compound; theory; remark; log10 of the desorption rate constant in s⁻¹ (200 °C); log10 of the desorption rate constant in s⁻¹ (300 °C); log10 of the desorption rate constant in s⁻¹ (400 °C)
Al(CH3CH(CH2)CH3)2Br adsorbed on Al-terminated γ-TiAl(110); detailed balance with unit sticking on rev-vdW-DF2; "this method missed its lab check on binding energies; some starts fell apart, so it may be short-lived"; 3.2; 5.9; 7.8
H₂O on Al-terminated θ-CuAl₂(001); detailed balance with unit sticking on rev-vdW-DF2; this method missed its lab check on binding energies; 9.8; 10.7; 11.4
CH₃CCH on Al-terminated Al₃Ta(110); detailed balance with unit sticking on r2SCAN+rVV10//rev-vdW-DF2; the same calculation in rev-vdW-DF2 missed its lab check on binding energies; -0.7; 2.4; 4.6
Mo(111) with adsorbed SiH₃OH; detailed balance with unit sticking on RPBE//rev-vdW-DF2; the same calculation in rev-vdW-DF2 missed its lab check on binding energies; 5.1; 7.1; 8.5